DFT results

Within EAM (force field), MgTaCu4 in F-43m is found to have a lowest optical phonon at the zone centre (negative if imaginary) of 62.51 cm⁻¹.

Mg2SrWO6 in C2/m was studied in DFT-PBEsol, where its lowest optical phonon at the zone centre (negative if imaginary) equals -57.18 cm⁻¹, its mean electronic relative permittivity equals 4.032 and its long-wavelength refractive index (mean over directions) equals 2.008.

cubic Cs2NaCaF6 in Fm-3m (external pressure of 6 GPa) was studied in optB88-vdW, where its lowest optical phonon at the zone centre (negative if imaginary) equals 50.38 cm⁻¹.

LaIrGa5 in P4/mmm was studied in GAM, where its lowest optical phonon at the zone centre (negative if imaginary) equals 87.87 cm⁻¹.

Within DFT (LDA), Cd2HgSTe2 in I-4m2 is found to have a lowest optical phonon at the zone centre (negative if imaginary) of 18.47 cm⁻¹.

wurtz-stannite copper zinc silicon sulfide (biaxially strained by -1.5% in the (001) plane) was studied in DFT-PBEsol, where its lowest optical phonon at the zone centre (negative if imaginary) equals 62.51 cm⁻¹, its mean electronic relative permittivity equals 7.743 and its long-wavelength refractive index (mean over directions) equals 2.783.

Cu3Au-type MnPt3 (biaxially strained by -1.6% in the (110) plane) was studied in DFT-PBEsol, where its lowest optical phonon at the zone centre (negative if imaginary) equals 121.7 cm⁻¹.

Within DFT-r2SCAN, tetragonal silver tetrachloroaluminate in I-4 is found to have a lowest optical phonon at the zone centre (negative if imaginary) of 33.04 cm⁻¹.

K2Li2SnTe4 in C222 was studied in DFT-PBEsol, where its lowest optical phonon at the zone centre (negative if imaginary) equals 32.34 cm⁻¹.

Within DFT-PBEsol, tetragonal SrZn3Si in I4mm is found to have a lowest optical phonon at the zone centre (negative if imaginary) of 93.59 cm⁻¹, a resistivity from phonons at 300 K (in the basal plane) of 13.67 μΩ cm, a resistivity from phonons at 300 K (along c) of 12.98 μΩ cm, an electron-phonon coupling constant λ of 0.353 and an electrons' mean free path at 300 K of 10.75 nm.

Within DFT-PBEsol, Rb2SrCd2O4 in C2/m (on the lattice of Rb2BaCd2O4) is found to have a lowest optical phonon at the zone centre (negative if imaginary) of 58.76 cm⁻¹, a mean electronic relative permittivity of 3.848 and a long-wavelength refractive index (mean over directions) of 1.962.

monoclinic dinickel boride in C2/m was studied in DFT-PBEsol, where its lowest optical phonon at the zone centre (negative if imaginary) equals 191.1 cm⁻¹, its electron-phonon coupling constant λ equals 0.176 and its electrons' mean free path at 300 K equals 12.04 nm.

orthorhombic MoWB in Cmcm was studied in DFT-PBEsol, where its lowest optical phonon at the zone centre (negative if imaginary) equals 137.3 cm⁻¹, its electron-phonon coupling constant λ equals 0.448 and its electrons' mean free path at 300 K equals 7.205 nm.

monoclinic InAl3P2Sb2 in Cm (biaxially strained by +2% in the (001) plane) was studied in DFT-HSE06, where its lowest optical phonon at the zone centre (negative if imaginary) equals 59.56 cm⁻¹.

orthorhombic Sc3GeSe2 in Immm (uniaxial strain ∥ [100]: -3%) was studied in DFT-r2SCAN, where its lowest optical phonon at the zone centre (negative if imaginary) equals 111.4 cm⁻¹.

rhombohedral B2NAs in R3m was studied in GFN1-xTB (tight binding), where its lowest optical phonon at the zone centre (negative if imaginary) equals 111.8 cm⁻¹.

hexagonal YAlSn in P-6m2 was studied in vdW-DF3-opt1, where its lowest optical phonon at the zone centre (negative if imaginary) equals -55.10 cm⁻¹.

Within DFT-HSE06, tetragonal Ga2PN in P4/mmm (biaxially strained by -2.4% in the (001) plane) is found to have a lowest optical phonon at the zone centre (negative if imaginary) of -276.3 cm⁻¹.

tetragonal LaPtGe2Sn in I4mm was studied in DFT-HSE06, where its lowest optical phonon at the zone centre (negative if imaginary) equals 61.16 cm⁻¹.

Within DFT-r2SCAN, orthorhombic copper germanium selenide (+1% equibiaxial strain in (010), other strain components zero) is found to have a lowest optical phonon at the zone centre (negative if imaginary) of 54.95 cm⁻¹.

Within DFT-r2SCAN, tetragonal PbSnS2 in P4/mmm is found to have a lowest optical phonon at the zone centre (negative if imaginary) of -130.8 cm⁻¹.

hexagonal Mo2AlC in P63/mmc (at the lattice parameters of Ta2AlC) was studied in DFT-HSE06, where its lowest optical phonon at the zone centre (negative if imaginary) equals 64.55 cm⁻¹.

Within DFT-r2SCAN, orthorhombic BaCaPd2O6 in Amm2 is found to have a lowest optical phonon at the zone centre (negative if imaginary) of 93.81 cm⁻¹.

monoclinic SrGe5Te6 in C2/m was studied in PET-OMat-S (machine-learned potential), where its lowest optical phonon at the zone centre (negative if imaginary) equals -86.25 cm⁻¹.

tetragonal Na2ZnSiSe4 in I-4 was studied in DFT-PBEsol, where its lowest optical phonon at the zone centre (negative if imaginary) equals 46.63 cm⁻¹, its mean electronic relative permittivity equals 5.413, its long-wavelength refractive index (mean over directions) equals 2.327 and its birefringence (extraordinary less ordinary index) equals -0.017.

Within DFT-PBEsol, CrPt5 in P4/mmm is found to have a lowest optical phonon at the zone centre (negative if imaginary) of 52.68 cm⁻¹.

cubic MgTaRu2 in Fm-3m was studied in SG4, where its lowest optical phonon at the zone centre (negative if imaginary) equals 155.3 cm⁻¹.

tetragonal Cs2TiBr4Cl2 in I4/mmm was studied in PET-OMat-S (machine-learned potential), where its lowest optical phonon at the zone centre (negative if imaginary) equals 22.58 cm⁻¹.

Within DFT-r2SCAN, RbCrF6 in R-3 is found to have a lowest optical phonon at the zone centre (negative if imaginary) of -408.2 cm⁻¹.

monoclinic NiCu2 in C2/m was studied in SevenNet-0 (machine-learned potential), where its lowest optical phonon at the zone centre (negative if imaginary) equals 115.7 cm⁻¹.

Within DFT-PBEsol, CO2 in Pna21 is found to have a lowest optical phonon at the zone centre (negative if imaginary) of 267.3 cm⁻¹, a mean lattice thermal conductivity at 300 K of 68.49 W/(m K) and a mean lattice thermal conductivity at 300 K with a single isotope of each element of 68.72 W/(m K).

Within r2SCAN+D3(BJ)-ATM, rhombohedral NaLi2PBr6 in R-3 is found to have a lowest optical phonon at the zone centre (negative if imaginary) of 67.65 cm⁻¹, a mean electronic relative permittivity of 4.025, a long-wavelength refractive index (mean over directions) of 2.006 and a birefringence (extraordinary less ordinary index) of -0.193.